| Crystal | Case | Method | Remark | Quadrupole coupling C_Q of ¹⁷O [MHz] |
|---|---|---|---|---|
| am-InGaZnO4 | O atom (bonded to 3 In and 1 Zn at 1.87 to 2.60 Å), pristine, quenched model 2 | LAK on r2SCAN geometries | such values missed their lab check; a learned potential made the glass; the sign means little, as η is near 1 | -1.16 |